Computed values

Formula	Space group	Functional	Result
GaBiCaB2O7	Cmm2	r²SCAN	mean Ca Bader volume 11.6 Å3; mean Bi Bader volume 16.9 Å3; mean Ga Bader volume 8.2 Å3; mean B Bader volume 1.2 Å3; mean O Bader volume 13.2 Å3
Ir2CoSc4	R-3m	r²SCAN	mean Sc Bader volume 11.3 Å3; mean Co Bader volume 17.3 Å3; mean Ir Bader volume 33.0 Å3
GaIn5Ag	C2/c	r²SCAN	mean Ag Bader volume 21.9 Å3; mean In Bader volume 24.8 Å3; mean Ga Bader volume 22.3 Å3
AuCoGe2	R-3m	r²SCAN	mean Co Bader volume 12.0 Å3; mean Au Bader volume 20.4 Å3; mean Ge Bader volume 15.9 Å3
Cu2Pd	I4/mmm	r²SCAN	mean Pd Bader volume 15.6 Å3; mean Cu Bader volume 11.1 Å3
KBeCrTe3	Cmcm	r²SCAN+rVV10	mean K Bader volume 21.9 Å3; mean Be Bader volume 3.1 Å3; mean Cr Bader volume 12.4 Å3; mean Te Bader volume 42.3 Å3
Pt2Pd8Ir	C2/m	r²SCAN	mean Ir Bader volume 16.3 Å3; mean Pd Bader volume 14.3 Å3; mean Pt Bader volume 16.6 Å3
MgNi3P4O14	P2_1/c	r²SCAN+U	mean Mg Bader volume 5.7 Å3; mean Ni Bader volume 8.9 Å3; mean P Bader volume 2.8 Å3; mean O Bader volume 13.3 Å3